DFT results

first transition state in the aqueous cleavage of the Si-Sb bond of SiH2(OH)-SbH2 (a cluster model of antimony-doped silicon) by OH⁻, 3 further explicit waters, etchant at 1 mol/L, associative path; at this point: Si-O forms by B3LYP-D4/C-PCM -> Si-Sb distance (bond to the leaving group) 2.589 Å, magnitude of the imaginary frequency 85 cm-1, Si-O distance (forming bond) 2.622 Å, angle between the forming bond and the bond to the leaving group 77 degrees
first transition state in the aqueous oxidation of the Si-Sb bond of SiH2(OH)-SbH2 (a cluster model of antimony-doped silicon) by HO2⁻, 3 further explicit waters, etchant at 1 mol/L, multistep oxidation; at this point: Si-O forms by B3LYP-D4/C-PCM -> Si-Sb distance (bond to the leaving group) 2.594 Å, magnitude of the imaginary frequency 78 cm-1, Si-O distance (forming bond) 2.498 Å, angle between the forming bond and the bond to the leaving group 78 degrees
first transition state in the aqueous cleavage of the Si-Sb bond of SiH2(OH)-SbH2 (a cluster model of antimony-doped silicon) by HF, 3 further explicit waters, etchant at 1 mol/L, associative path; at this point: Si-F forms and 2 H transfers by B3LYP-D4/C-PCM -> Si-Sb distance (bond to the leaving group) 2.621 Å, magnitude of the imaginary frequency 533 cm-1, Si-F distance (forming bond) 1.927 Å, angle between the forming bond and the bond to the leaving group 85 degrees
the second transition state in the aqueous cleavage of the Si-Sb bond of SiH2(OH)-SbH2 (a cluster model of antimony-doped silicon) by water, 3 further explicit waters, in pure water, direct path with no adduct; at this point: H transfer by B3LYP-D4/C-PCM -> Si-Sb distance (bond to the leaving group) 4.531 Å, magnitude of the imaginary frequency 1190 cm-1
second intermediate in the aqueous cleavage of the Si-Sb bond of SiH2(OH)-SbH2 (a cluster model of antimony-doped silicon) by HF, 3 further explicit waters, etchant at 1 mol/L, associative path; at this point: with the bond broken and a new group on the center by B3LYP-D4/C-PCM -> Si-Sb distance (bond to the leaving group) 4.427 Å, Si-F distance (new bond) 1.635 Å, angle between the new bond and the bond to the leaving group 90 degrees